Th3As4 (space group R-3m); DFT-PBEsol; B_0 80 GPa
CuV2O6 (space group P-1), +0.5% [001] uniaxial strain; MACE-MPA-0+D3(BJ) (machine-learned potential); lowest q = 0 optical phonon frequency ν_opt (minus sign if imaginary) 100.2 cm⁻¹
KNaCa2Cl2Br4 (space group Amm2); PET-OMat-S (machine-learned potential); arithmetic mean of the Voigt and Reuss shear moduli 6.21 GPa; Hill Young's modulus E_H 16.55 GPa; maximum phonon frequency at Γ (simulation cell) 221.2 cm⁻¹; enthalpy of mixing ΔH_mix from the Cmcm end members KCaClBr2 and NaCaClBr2 2.275 meV/atom; Voigt-Reuss-Hill Poisson ratio ν_VRH 0.333; polycrystalline longitudinal sound velocity 2.930 km/s
AlGa2SbO7 (space group Cm); DFT-r2SCAN; lowest q = 0 optical phonon frequency ν_opt (minus sign if imaginary) 32.39 cm⁻¹; direction-averaged optical dielectric constant 3.634; static refractive index n(0) averaged over directions 1.906
NbSi4C5 (space group Imm2); PET-OMAD-S (machine-learned potential); lowest q = 0 optical phonon frequency ν_opt (minus sign if imaginary) 139.3 cm⁻¹
ordered Hf0.5Zr2.5Rh2Cu (space group I4mm), biaxial ε_∥ = +4.5%, (110) plane; r²SCAN+SOC; density of electronic states g(E) within roughly 0.4 eV on either side of the Fermi level 0.836 states/eV per atom; strain energy per atom 23.13 meV/atom; average in-plane stress (tensile positive) 4.947 GPa
Ba4CuAu (space group P2/m); HSEsol+SOC (remark: doubtful: it includes the strain energy of another functional's geometry); enthalpy of mixing ΔH_mix from the I4/mmm end members Ba2Cu and Ba2Au -4.535 meV/atom
Fe2Ni2Al (space group R-3m); TM; ΔE_f -0.22 eV per atom
CaMg2PAs (space group P3m1); DFT (LDA); elastic Debye temperature θ_D 448.8 K
In3Ga2P3Bi2 (space group R3m); HLE17; theoretical E_g 0.00 eV
trirutile-type MgBi2O6, (001)-plane biaxial strain: +1%, cell clamped out of plane; AM05 (remark: doubtful: the k-points may have missed a band edge, or a crossing of bands); theoretical E_g 0.17 eV; vs experiment: unstrained MgBi2O6 (P42/mnm): optical gap = 1.61 eV (diffuse reflectance)
TaNbAu3 (space group Cmcm); r²SCAN-L; mean atomic volume 17.7 A^3/atom
PrNiC2 (space group Amm2); DFT-PBEsol; density of electronic states g(E) within roughly 0.2 eV on either side of the Fermi level 1.897 states/eV per atom; average v_F 0.815 10⁵ m/s; spin polarization P close to the Fermi level 77.84 %; highest spin moment of any atom 1.913 μB
In6WO12 (space group R-3), -1.2% uniaxial strain along [0001]; SevenNet-0 (machine-learned potential); strain energy per atom 0.941 meV/atom; σ_uniaxial (tensile > 0) -1.963 GPa
delafossite AgAlO2 (space group R-3m); DFT-PBEsol (remark: doubtful: it relaxed to a cell whose proportions differ from the given one's by over 8%); B_0 171 GPa
Y3Zn2Ga (space group P4/mmm); DFT-PBEsol; lowest q = 0 optical phonon frequency ν_opt (minus sign if imaginary) 83.50 cm⁻¹; phonon-limited in-plane resistivity ρ_ab at 300 K 53.41 uOhm cm; ρ_c (phonon-limited, 300 K) 61.41 uOhm cm; electron-phonon mass enhancement parameter λ 0.533; electronic MFP λ_e (T = 300 K) 3.672 nm
Ta3Fe (space group P4/mmm); DFT-HSE06; density of electronic states g(E) within roughly 0.2 eV on either side of the Fermi level 0.550 states/eV per atom; spin polarization P close to the Fermi level 22.36 %; highest spin moment of any atom 2.410 μB
FeRh3AlGa (space group I4/mmm); DFT-PBEsol; ΔE_f -0.61 eV per atom
BaZnIn (space group C2/m); r²SCAN+SOC; mean atomic volume 29.5 A^3/atom
Sc3Pt2Sn3 (space group P-62m); PET-OMat-S (machine-learned potential); mean atomic volume 20.8 A^3/atom
Zr3Ti3Si2P (space group P-62m); DFT-r2SCAN (remark: doubtful); phonon-limited in-plane resistivity ρ_ab at 300 K 83.03 uOhm cm; ρ_c (phonon-limited, 300 K) 17.55 uOhm cm; electron-phonon mass enhancement parameter λ 0.165; electronic MFP λ_e (T = 300 K) 9.296 nm
ordered BaScAgS2Te0.5Se0.5 (space group Amm2); DFT-PBEsol (remark: doubtful: the cell and its end members may not have kept one structure); enthalpy of mixing ΔH_mix from the Cmcm end members BaScAgS2Se and BaScAgS2Te 7.262 meV/atom
In2Se3 (space group Cm); r²SCAN+D3(BJ); unit cell dimension a 6.980 Å; b 3.939 Å; length of lattice vector c 9.804 Å; density ρ 5.946 g/cm3; nearest-neighbor distance averaged over all atoms 2.634 Å; average distance d_avg from Se to the 3 nearest atoms 2.686 Å; vs experiment: In2Se3 (phase not stated): density = 5.67 g/cm³ (300 K)
BaTaNbO6 (space group Cm); r²SCAN+D3(BJ); direction-averaged optical dielectric constant 3.781; static refractive index n(0) averaged over directions 1.944
Pt2B (space group P6_3/mmc), biaxial ε_∥ = +2.25%, (0001) plane; DFT-r2SCAN (remark: without LO-TO splitting); highest-frequency Γ mode without LO–TO splitting 462 cm⁻¹
ordered In0.4Al0.6N (space group R3m), (0001)-plane biaxial strain: +2%, cell clamped out of plane; DFT-PBEsol (remark: doubtful); static dielectric constant ε_0 11.2
Lu2Ir3Ga (space group R-3m); HISS; density of electronic states g(E) within roughly 0.2 eV on either side of the Fermi level 0.400 states/eV per atom
Cs2BaMg2S4 (space group C2/m); DFT (LDA); mean atomic volume 29.2 A^3/atom
Ge2BiSbSe5 (space group R3m); HSE12+SOC (remark: doubtful: the gap is so narrow that the bands may be crossed or inverted); theoretical direct band gap 0.044 eV
Y2PtCu (space group Fm-3m), in the Y2PtAg lattice; DFT-r2SCAN; density of electronic states g(E) within roughly 0.2 eV on either side of the Fermi level 0.625 states/eV per atom; average v_F 5.692 10⁵ m/s
LiSe3S5 (space group P1); HSE06+D3(BJ); theoretical E_g 0.00 eV
MgLi2SiTe4 (space group I-42m); PET-OMat-S (machine-learned potential); lowest q = 0 optical phonon frequency ν_opt (minus sign if imaginary) 50.55 cm⁻¹